Computed values

NaLaTi2O6 (I-42m), -0.75% uniaxial strain along [001] | PBEsol | V/N: 11 A^3/atom